{"compound": "hydrogen-terminated silicon (100)-(2×1) with singly capped dimer atoms and 6.8 × 10¹⁴ cm⁻² of chlorine in place of hydrogen", "system": "recoil ejection of SiCl from the surface, whole SiCl group kicked along the outward surface normal, 3 Si–Si bonds to the surface, group's Si atom 1.94 Å below the topmost atom, 1.18 nm² cell, 0 K", "method": "r2SCAN", "mean length of its Si-Si bonds to the surface (before the kick) [Å]": 2.37, "Si-Cl bond length within the group (before the kick) [Å]": 2.06, "total Bader charge of the group (before the kick) [e]": -0.05}